{"compound": "orthorhombic AlIrMo", "space_group": "Imma, orthorhombic", "method": "BEEF-vdW", "average volume per atom [Å³/atom]": 15}
{"compound": "Mg3ZnO4", "space_group": "P-6m2", "method": "DFT-PBEsol", "lowest optical phonon frequency at Γ (imaginary shown as negative) [cm^-1]": 149.6, "direction-averaged lattice contribution to the thermal conductivity at 300 K [W m-1 K-1]": 29.20, "phonon thermal conductivity κph in the plane normal to c at 300 K [W m-1 K-1]": 26.07, "c-axis lattice thermal conductivity at 300 K [W m-1 K-1]": 35.45, "isotopically pure lattice thermal conductivity κ_pure at 300 K, averaged over x, y and z [W m-1 K-1]": 30.36}